Simulation summary

DFT-r2SCAN gives a free-standing (110) slab, 3.1 nm thick, of PtAl [No. 198] (54 atomic layers, both faces Al-terminated and cut 0.65 Å above the next Al/Pt layer, 300 K, current along [001], by projection on atomic spheres) a fraction of the ballistic conductance carried by layer 1 from the top (Al) of 1.2 %, a fraction of the ballistic conductance carried by layer 2 from the top (Al/Pt) of 5.2 %, a fraction of the ballistic conductance carried by layer 3 from the top (Pt) of 5.0 %, a fraction of the ballistic conductance carried by layer 4 from the top (Pt) of 3.5 %, a fraction of the ballistic conductance carried by layer 5 from the top (Al/Pt) of 4.2 % and a fraction of the ballistic conductance carried by layer 6 from the top (Al) of 0.5 %.

DFT-r2SCAN gives a free-standing 3.01 nm thick (111) film of TiAl [P4/mmm] (indices of the four-atom cell, 13 atomic layers, 300 K, current along [1-10], by projection on atomic spheres) (remark: magnetic here, unlike the bulk, perhaps spuriously; functionals differ widely on its moments) a fraction of the ballistic conductance carried by layer 1 from the top (Al/Ti) of 5.5 %, a fraction of the ballistic conductance carried by layer 2 from the top (Al/Ti) of 7.7 %, a fraction of the ballistic conductance carried by layer 3 from the top (Al/Ti) of 7.8 %, a fraction of the ballistic conductance carried by layer 4 from the top (Al/Ti) of 8.0 %, a fraction of the ballistic conductance carried by layer 5 from the top (Al/Ti) of 8.3 % and a fraction of the ballistic conductance carried by layer 6 from the top (Al/Ti) of 8.4 %.

DFT-r2SCAN gives a free-standing (10-10) slab, 1.2 nm thick, of Al3Ir [No. 194] (10 atomic layers, both faces Al-terminated, 300 K, current along [1-210], by projection on atomic spheres) (remark: partly reconstructed from the ideal cut) a fraction of the ballistic conductance carried by layer 7 from the top (Al) of 2.4 %, a fraction of the ballistic conductance carried by layer 8 from the top (Al/Ir) of 14.4 %, a fraction of the ballistic conductance carried by layer 9 from the top (Al/Ir) of 15.6 % and a fraction of the ballistic conductance carried by layer 10 from the top (Al) of 7.8 %.

DFT-r2SCAN predicts that an unsupported nanowire of diameter 0.87 nm with its axis along [0001], made of NbSi2 [No. 180] (27 atoms per repeat, as Nb9Si18, 300 K, current along the wire, by projection on atomic spheres) (remark: partly reconstructed from the ideal cut; magnetic here, unlike the bulk, perhaps spuriously; functionals differ widely on its moments; another spin state competes; another spin state is nearly tied, and may conduct very differently; very sensitive to the Fermi level) has a relative contribution of under-coordinated atoms to the ballistic conductance of 88.0 %.

DFT-r2SCAN predicts that a free-standing (001) slab, 0.73 nm thick, of HfSi2 [No. 63] (4 atomic layers, 300 K, current along [100], by projection on atomic spheres) has a fraction of the ballistic conductance carried by layer 1 from the top (Hf/Si) of 27.7 % and a fraction of the ballistic conductance carried by layer 2 from the top (Hf/Si) of 22.3 %.

DFT-r2SCAN gives a free-standing 0.97 nm diameter [110] nanowire of Al3Hf [I4/mmm] (D022 structure, 24 atoms per repeat, as Al18Hf6, 300 K, current along the wire, by projection on atomic spheres) a relative contribution of under-coordinated atoms to the ballistic conductance of 83.0 %.